Simulation summary

Zn4SSe2Te (Pmm2) / LDA (remark: doubtful: it includes the strain energy of another functional's geometry) / heat of formation: -0.62 eV atom⁻¹
HfPtPdZn (I-4m2, no. 119) / PET-OMAD-S (machine-learned potential) / heat of formation: -0.81 eV atom⁻¹
CaCuRuGe2 (I-4m2, no. 119) / r2SCAN+rVV10 / heat of formation: -0.43 eV atom⁻¹
SrZn3Al4 (P4/mmm, no. 123) / r²SCAN / heat of formation: -0.21 eV atom⁻¹
Mg2Hg4Te3Se3 (P1, no. 1) / PBEsol / heat of formation: -0.42 eV atom⁻¹
CsCaBN2 (I-4m2, no. 119) / PBEsol / heat of formation: -0.50 eV atom⁻¹
Hf2TiTaN (P4/mmm, no. 123) / PBEsol / heat of formation: -0.76 eV atom⁻¹
ordered Cs0.75Rb1.25S (Pm, no. 6) / PBEsol / heat of formation: -1.03 eV atom⁻¹